| Crystal | Case | Method | Remark | Specific resistance added to the clean boundary's [fΩ m²] | Specific resistance [fΩ m²] | Mean electron reflection probability [%] | Landauer conductance per area [×10¹⁵ S/m²] |
|---|---|---|---|---|---|---|---|
| carbon impurity at the Σ5 (210)[001] symmetric tilt boundary in fcc rhodium | interstitial solute, areal density 3.1 nm⁻² | PBEsol + Landauer transport | the same calculation in r2SCAN missed its lab check on pure metals' clean boundaries | 0.067 | 0.384 | 47.4 | 1.233 |
| symmetric Σ9 (221)[1-10] tilt boundary with Si-for-Ru substitution in RuAl (CsCl prototype) | segregant areal density 3.75 nm^-2 | r²SCAN + Landauer transport | this method missed its lab check on pure metals' clean boundaries; may not be converged | 1.12 | 1.97 | 73.1 | 0.3706 |
| O-doped Σ11(113)[1-10] symmetric tilt grain boundary in bcc Mo | interstitial solute, areal density 3.04 nm⁻² | r²SCAN + Landauer transport | this method missed its lab check on pure metals' clean boundaries; may not be converged | 0.22 | 1.08 | 56.8 | 0.5273 |
| Al at the Σ11 (113)[1-10] symmetric tilt grain boundary in fcc Cu | substitutional at Cu site, 1.18 solute atoms/nm² | PBEsol + Landauer transport | the same calculation in r2SCAN missed its lab check on pure metals' clean boundaries; may not be converged | 0.0133 | 0.0784 | 8.18 | 1.043 |
| oxygen at the (21-31) twin interface in hexagonal close-packed ruthenium | interstitial solute, areal density 1.07 nm⁻² | r²SCAN + Landauer transport | this method missed its lab check on pure metals' clean boundaries; may not be converged | 0.056 | 0.823 | 55.5 | 0.6747 |
| Si impurity in the coherent twin boundary (Σ3 [1-10](111) symmetric tilt) of FCC Ir | substitutional at Ir site, 3.12 solute atoms/nm² | PBEsol + Landauer transport | the same calculation in r2SCAN missed its lab check on pure metals' clean boundaries; may not be converged | 0.292 | 0.388 | 42.6 | 1.097 |
| Ni substituting for Al at the Σ3 (112)[1-10] symmetric tilt grain boundary in CsCl-type NiAl | segregant areal density 1.24 nm^-2 | r²SCAN + Landauer transport | this method missed its lab check on pure metals' clean boundaries; may not be converged | 0.062 | 0.353 | 27.0 | 0.7646 |